DFT results

Q: What does optB88-vdW//rev-vdW-DF2 give for the elementary step CH₂N* → HCN* + H* on the Ni-terminated (100) surface of δ-Ni₂Si (axes b < a < c) (remark: not checked against measurements)?
A: The reaction energy (each species adsorbed separately) is 0.34 eV.